compound & system & method & remark & result \\
\hline
free-standing (100) slab of polar orthorhombic (Pca21) ZrO$_2$ with 6 cation layers & polar along c, each face carrying 1 NH$_3$ per 26 Å² surface cell & HSE06 on r²SCAN+rVV10 geometries & not checked against measurements & specific surface energy (mean of both faces, relative to the crystal and free NH3 at 0 K) 0.81 J m⁻²; energy with respect to the bulk monoclinic (P21/c) phase and isolated NH$_3$ at 0 K 280.5 meV per cation; polymorph energy of the bulk from which the slab was cut, measured from the monoclinic (P21/c) bulk 62.7 meV per cation; energy of adsorption on the initially bare film, per NH$_3$ (negative when energetically favoured) -0.899 eV \\
O-covered Mo(110) (0.50 ML, threefold sites, 2×1) & O atom (in C4H10AlO; bonded to C and Al, and to Mo of the surface) of reacted AlMe2(OiPr) (split into C4H10AlO (on Mo and O) and CH3 (on Mo)), coverage 0.89 × 10¹⁴ cm⁻² & PBEsol ΔSCF on r²SCAN+rVV10 geometries & not checked against measurements; other products may be lower & core-level O 1s binding-energy shift (relative to O bonded to C and Al in gaseous AlMe2(OiPr), after adding the adsorbate-free surface's work function) 0.04 eV \\